With ωB97M-V//ωB97X-D3(BJ), we obtain for the gas-phase abstraction Ir(EtCp)(cod) + CH3 → Ir(cyclo[C(CHCH3)CHCHCHCH])(cod) + CH4 (cod: 1,5-cyclooctadiene) a Eckart tunneling factor at the highest transition state (100 °C) of 8.3, a Eckart tunneling factor at the highest transition state (200 °C) of 3.5, a Eckart tunneling factor at the highest transition state (300 °C) of 2.3 and a Eckart tunneling factor at the highest transition state (400 °C) of 1.8.

Calculations on the gas-phase reaction Mo(MeCp)(CO)(NO) + Si(OH)2(OSiH3)2 → MoH(OSi(OH)(OSiH3)2)(MeCp)(CO)(NO) (second reactant: a molecular model of a geminal silanol; surface modeled: silica) with ωB97M-V//ωB97X-D3(BJ) yield a Eckart tunneling factor at the highest transition state (100 °C) of 1, a Eckart tunneling factor at the highest transition state (200 °C) of 1, a Eckart tunneling factor at the highest transition state (300 °C) of 1 and a Eckart tunneling factor at the highest transition state (400 °C) of 1.

Calculations on the gas-phase abstraction Ni(dmap)2 + H → Ni(CH3N(CH3)CH2C(CH3)O)(dmap) + H2 (dmap: 1-dimethylamino-2-propoxide) with ωB97M-V//ωB97X-D3(BJ) yield a Eckart tunneling factor at the highest transition state (100 °C) of 1.1, a Eckart tunneling factor at the highest transition state (200 °C) of 1.1, a Eckart tunneling factor at the highest transition state (300 °C) of 1 and a Eckart tunneling factor at the highest transition state (400 °C) of 1.

Calculations on the gas-phase abstraction GeCl4 + SiH3 → GeCl3 + SiH3Cl with ωB97M-V//ωB97X-D3(BJ) yield a Eckart tunneling factor at the highest transition state (100 °C) of 1.1, a Eckart tunneling factor at the highest transition state (200 °C) of 1.1, a Eckart tunneling factor at the highest transition state (300 °C) of 1 and a Eckart tunneling factor at the highest transition state (400 °C) of 1.

With ωB97M-V//ωB97X-D3(BJ), we obtain for gas-phase abstraction from MoBr4 by CH3 to form MoBr3 and CH3Br a Eckart tunneling factor at the highest transition state (100 °C) of 1.1, a Eckart tunneling factor at the highest transition state (200 °C) of 1.1, a Eckart tunneling factor at the highest transition state (300 °C) of 1 and a Eckart tunneling factor at the highest transition state (400 °C) of 1.

Calculations on the gas-phase reaction RuO4 + cyclo[NHSiH2NHSiH2] → RuO3(cyclo[NSiH2NHSiH2])(OH) (second reactant: a molecular model of a silazane ring of two Si; surface modeled: silicon nitride) with ωB97M-V//ωB97X-D3(BJ) (remark: spin-contaminated) yield a Eckart tunneling factor at the highest transition state (100 °C) of 4.4, a Eckart tunneling factor at the highest transition state (200 °C) of 2.4, a Eckart tunneling factor at the highest transition state (300 °C) of 1.8 and a Eckart tunneling factor at the highest transition state (400 °C) of 1.5.

Calculations on the ligand-exchange pathway from Pt(CH3)2(CO)2 + SiH2Cl2 to Pt(CH3)Cl(CO)2 + SiH2ClCH3 in the gas phase with ωB97M-V//ωB97X-D3(BJ) yield a Eckart tunneling factor at the highest transition state (100 °C) of 1, a Eckart tunneling factor at the highest transition state (200 °C) of 1, a Eckart tunneling factor at the highest transition state (300 °C) of 1 and a Eckart tunneling factor at the highest transition state (400 °C) of 1.

Calculations on the gas-phase protolysis CoCp2 + CH3OH → Co(CH3O)Cp + CpH with ωB97M-V//ωB97X-D3(BJ) yield a Eckart tunneling factor at the highest transition state (100 °C, quartet path) of 1, a Eckart tunneling factor at the highest transition state (200 °C, quartet path) of 1, a Eckart tunneling factor at the highest transition state (300 °C, quartet path) of 1 and a Eckart tunneling factor at the highest transition state (400 °C, quartet path) of 1.

Calculations on the gas-phase reaction RuO4 + Si(NH2)(OSiH3)3 → RuO3(OSi(OSiH3)3)(NH2) (second reactant: a molecular model of an amino group on oxide; surface modeled: silicon oxynitride) with ωB97M-V//ωB97X-D3(BJ) (ωB97X-V for some structures) yield a Eckart tunneling factor at the highest transition state (100 °C) of 1, a Eckart tunneling factor at the highest transition state (200 °C) of 1, a Eckart tunneling factor at the highest transition state (300 °C) of 1 and a Eckart tunneling factor at the highest transition state (400 °C) of 1.

Calculations on the gas-phase reaction Hf(CH3O)3Cp + SiH(NH2)3 → HfH(CH3O)2Cp + Si(NH2)3(OCH3) (second reactant: a molecular model of a hydride on nitride; surface modeled: silicon nitride) with ωB97M-V//ωB97X-D3(BJ) (remark: another of the model's groups binds in the highest saddle, which may lie too low) yield a Eckart tunneling factor at the highest transition state (100 °C) of 1, a Eckart tunneling factor at the highest transition state (200 °C) of 1, a Eckart tunneling factor at the highest transition state (300 °C) of 1 and a Eckart tunneling factor at the highest transition state (400 °C) of 1.

Calculations on the gas-phase abstraction Ga(CH3)3 + H → Ga(CH2)(CH3)2 + H2 with ωB97M-V//ωB97X-D3(BJ) yield a Eckart tunneling factor at the highest transition state (100 °C) of 4.4, a Eckart tunneling factor at the highest transition state (200 °C) of 2.4, a Eckart tunneling factor at the highest transition state (300 °C) of 1.8 and a Eckart tunneling factor at the highest transition state (400 °C) of 1.6.

With ωB97M-V//ωB97X-D3(BJ), we obtain for the gas-phase reaction RuO4 + SiF(OH)(OSiH3)2 → RuO3(OSiF(OSiH3)2)(OH) (second reactant: a molecular model of a silanol beside a fluoride; surface modeled: silica) a Eckart tunneling factor at the highest transition state (100 °C) of 1.6, a Eckart tunneling factor at the highest transition state (200 °C) of 1.3, a Eckart tunneling factor at the highest transition state (300 °C) of 1.2 and a Eckart tunneling factor at the highest transition state (400 °C) of 1.2.

With ωB97M-V//ωB97X-D3(BJ), we obtain for the gas-phase abstraction Al(CH3CH(CH3)O)(CH3)2 + OH → Al(CH3CH(CH2)O)(CH3)2 + H2O a Eckart tunneling factor at the highest transition state (100 °C) of 1, a Eckart tunneling factor at the highest transition state (200 °C) of 1, a Eckart tunneling factor at the highest transition state (300 °C) of 1 and a Eckart tunneling factor at the highest transition state (400 °C) of 1.

With ωB97M-V//ωB97X-D3(BJ), we obtain for the homogeneous gas-phase silylation step TiF4 + SiH2Cl2 → Ti(SiHCl2)F3 + HF a Eckart tunneling factor at the highest transition state (100 °C) of 1.5, a Eckart tunneling factor at the highest transition state (200 °C) of 1.3, a Eckart tunneling factor at the highest transition state (300 °C) of 1.2 and a Eckart tunneling factor at the highest transition state (400 °C) of 1.1.

With ωB97M-V//ωB97X-D3(BJ), we obtain for the gas-phase ligand exchange GeCl4 + SiH2Cl2 → GeHCl3 + SiHCl3 a Eckart tunneling factor at the highest transition state (100 °C) of 1, a Eckart tunneling factor at the highest transition state (200 °C) of 1, a Eckart tunneling factor at the highest transition state (300 °C) of 1 and a Eckart tunneling factor at the highest transition state (400 °C) of 1.

Calculations on the gas-phase protolysis BCl3 + (CH3)2NNH2 → BCl2NHN(CH3)2 + HCl with ωB97M-V//ωB97X-D3(BJ) yield a Eckart tunneling factor at the highest transition state (100 °C) of 1.4, a Eckart tunneling factor at the highest transition state (200 °C) of 1.3, a Eckart tunneling factor at the highest transition state (300 °C) of 1.2 and a Eckart tunneling factor at the highest transition state (400 °C) of 1.1.

Calculations on vapor-phase H2 addition to MoO2Br2 producing MoH(O)(OH)Br2 with ωB97M-V//ωB97X-D3(BJ) yield a Eckart tunneling factor at the highest transition state (100 °C) of 22, a Eckart tunneling factor at the highest transition state (200 °C) of 4.6, a Eckart tunneling factor at the highest transition state (300 °C) of 2.6 and a Eckart tunneling factor at the highest transition state (400 °C) of 1.9.

Calculations on the gas-phase reaction MoH2Cp2 + C6H5OH → MoH(OC6H5)Cp2 + H2 (second reactant: a molecular model of a phenolic hydroxyl; surface modeled: an oxidised carbon mask, or a resist) with ωB97M-V//ωB97X-D3(BJ) yield a Eckart tunneling factor at the highest transition state (100 °C) of 1.3, a Eckart tunneling factor at the highest transition state (200 °C) of 1.2, a Eckart tunneling factor at the highest transition state (300 °C) of 1.1 and a Eckart tunneling factor at the highest transition state (400 °C) of 1.1.

Calculations on the gas-phase silylation Pt(CH3)2(cod) + Si2H6 → Pt(SiH3)(CH3)(cod) + SiH3CH3 (cod: 1,5-cyclooctadiene) with ωB97M-V//ωB97X-D3(BJ) yield a Eckart tunneling factor at the highest transition state (100 °C) of 1, a Eckart tunneling factor at the highest transition state (200 °C) of 1, a Eckart tunneling factor at the highest transition state (300 °C) of 1 and a Eckart tunneling factor at the highest transition state (400 °C) of 1.

Calculations on the gas-phase reaction MoO2Br2 + B(OH)(OSiH3)2 → MoO2(OB(OSiH3)2)Br + HBr (second reactant: a molecular model of boron's hydroxyl; surface modeled: silica) with ωB97M-V//ωB97X-D3(BJ) (remark: another of the model's groups binds in the highest saddle, which may lie too low) yield a Eckart tunneling factor at the highest transition state (100 °C) of 1.6, a Eckart tunneling factor at the highest transition state (200 °C) of 1.3, a Eckart tunneling factor at the highest transition state (300 °C) of 1.2 and a Eckart tunneling factor at the highest transition state (400 °C) of 1.2.

With ωB97M-V//ωB97X-D3(BJ), we obtain for the ligand-exchange pathway from NbCl5 + SiH(CH3)3 to NbHCl4 + SiCl(CH3)3 in the gas phase a Eckart tunneling factor at the highest transition state (100 °C) of 1, a Eckart tunneling factor at the highest transition state (200 °C) of 1, a Eckart tunneling factor at the highest transition state (300 °C) of 1 and a Eckart tunneling factor at the highest transition state (400 °C) of 1.

With ωB97M-V//ωB97X-D3(BJ), we obtain for the gas-phase reaction WF6 + SiH3OH → W(OSiH3)F5 + HF (second reactant: a molecular model of a lone silanol, in its smallest model; surface modeled: silica) a Eckart tunneling factor at the highest transition state (100 °C) of 1.1, a Eckart tunneling factor at the highest transition state (200 °C) of 1.1, a Eckart tunneling factor at the highest transition state (300 °C) of 1 and a Eckart tunneling factor at the highest transition state (400 °C) of 1.

With ωB97M-V//ωB97X-D3(BJ), we obtain for the gas-phase silylation Pt(CH2CHCH2)2 + Si2H6 → Pt(CH2CHCH2)(SiH3) + SiH3CH2CHCH2 a Eckart tunneling factor at the highest transition state (100 °C) of 1, a Eckart tunneling factor at the highest transition state (200 °C) of 1, a Eckart tunneling factor at the highest transition state (300 °C) of 1 and a Eckart tunneling factor at the highest transition state (400 °C) of 1.